DFT results

| crystal | case | theory | result |
|---|---|---|---|
| gas-phase silylation MoHCp(CO)3 + SiH4 → MoH(SiH3)(CO)3 + CpH | - | ωB97X-D3(BJ) | entropy change from separated reactants to the transition state on the singlet potential energy surface at 298 K and 1 bar -141.0 J/(mol K); ZPE contribution to ΔH‡ relative to the separated reactants on the singlet surface -0.1 kJ/mol |
| the gas-phase silylation Ru(CH2CHCH2)2(cod) + SiH4 → Ru(CH2CHCH2)(SiH3)(cod) + CH3CHCH2 | cod: 1,5-cyclooctadiene | ωB97X-D3(BJ) | entropy change from separated reactants to the transition state on the singlet potential energy surface at 298 K and 1 bar -129.5 J/(mol K); ZPE contribution to ΔH‡ relative to the separated reactants on the singlet surface 2.4 kJ/mol |
| gas-phase ligand-exchange reaction SiBr4 + SiH2I2 → SiBr3I + SiH2BrI | - | ωB97X-D3(BJ) | entropy change from separated reactants to the transition state on the singlet potential energy surface at 298 K and 1 bar -172.7 J/(mol K); ZPE contribution to ΔH‡ relative to the separated reactants on the singlet surface 0.7 kJ/mol |
| gas-phase silyl group transfer between MoI4 and SiHCl3 producing Mo(SiCl3)I3 and HI | - | ωB97X-D3(BJ) (ωB97X-V for some structures) | ΔS‡ for the triplet channel referenced to the isolated reactants (T = 298 K, p = 1 bar) -159.6 J/(mol K); ZPE correction to ΔH‡ (triplet surface, relative to separated reactants) -8.8 kJ/mol |
| the gas-phase abstraction Al(CH3CH(CH3)O)(CH3)2 + F → Al(CH3CH(CH3)O)(CH2)(CH3) + HF | - | ωB97X-D3(BJ) | entropy of activation at 298 K and 1 bar (doublet pathway, from separated reactants) -141.8 J/(mol K); ΔZPVE from the separated reactants to the doublet TS -5.2 kJ/mol |
| gas-phase protolysis RuCp2 + CH3C(O)OH → Ru(CH3C(O)O)Cp + CpH | - | ωB97X-D3(BJ) | entropy change from separated reactants to the transition state on the singlet potential energy surface at 298 K and 1 bar -145.6 J/(mol K); ZPE contribution to ΔH‡ relative to the separated reactants on the singlet surface -5.3 kJ/mol |
| gas-phase formation of SiF3OCH2CH3 and HF from SiF4 and CH3CH2OH by protonolysis | - | ωB97X-D3(BJ) | entropy change from separated reactants to the transition state on the singlet potential energy surface at 298 K and 1 bar -159.1 J/(mol K); ZPE contribution to ΔH‡ relative to the separated reactants on the singlet surface -3.1 kJ/mol |
| gas-phase ligand-exchange reaction TaHCl4 + SiH4 → TaH2Cl3 + SiH3Cl | - | ωB97X-D3(BJ) | entropy change from separated reactants to the transition state on the singlet potential energy surface at 298 K and 1 bar -146.4 J/(mol K); ZPE contribution to ΔH‡ relative to the separated reactants on the singlet surface 7.7 kJ/mol |
| gas-phase formation of GeCl3NHN(CH3)2 and HCl from GeCl4 and (CH3)2NNH2 by protonolysis | - | ωB97X-D3(BJ) | entropy change from separated reactants to the transition state on the singlet potential energy surface at 298 K and 1 bar -170.6 J/(mol K); ZPE contribution to ΔH‡ relative to the separated reactants on the singlet surface -0.9 kJ/mol |
| the gas-phase abstraction Rh(Me-amd)(CO)2 + Cl → Rh(CH3NC(CH3)NCH2)(CO)2 + HCl | Me-amd: N,N'-dimethylacetamidinate | ωB97X-D3(BJ) | entropy of activation at 298 K and 1 bar (doublet pathway, from separated reactants) -131.0 J/(mol K); ΔZPVE from the separated reactants to the doublet TS -8.1 kJ/mol |
| gas-phase formation of Hf(CH3O)3Cl and HCl from Hf(CH3O)2Cl2 and CH3OH by protonolysis | - | ωB97X-D3(BJ) | entropy change from separated reactants to the transition state on the singlet potential energy surface at 298 K and 1 bar -162.7 J/(mol K); ZPE contribution to ΔH‡ relative to the separated reactants on the singlet surface -6.9 kJ/mol |
| gas-phase formation of W(CH3CH2O)Cl4 and HCl from WCl5 and CH3CH2OH by protonolysis | - | ωB97X-D3(BJ) | entropy of activation at 298 K and 1 bar (doublet pathway, from separated reactants) -167.0 J/(mol K); ΔZPVE from the separated reactants to the doublet TS -9.2 kJ/mol |